Calculated properties

We ran transition-state theory on optB88-vdW//r2SCAN+rVV10 on the reaction Hf(MeCp)2Me2 → C14H19Hf* + H* (by C-H scission; Hf(MeCp)2Me2 = dimethylbis(methylcyclopentadienyl)hafnium) on Cu (111), bare (1.48 nm² cell, gas at 10 Pa) (remark: r2SCAN+rVV10 missed its lab check on sticking probabilities; assumes that the H is carried off) and found that its log10 of the site-normalized net reaction rate in s⁻¹ at 150 °C, with competing channels neglected is -5.0, its log10 of the site-normalized net reaction rate in s⁻¹ at 250 °C, with competing channels neglected is -4.1, its log10 of the site-normalized net reaction rate in s⁻¹ at 350 °C, with competing channels neglected is -3.5 and its log10 of the site-normalized net reaction rate in s⁻¹ at 450 °C, with competing channels neglected is -3.0.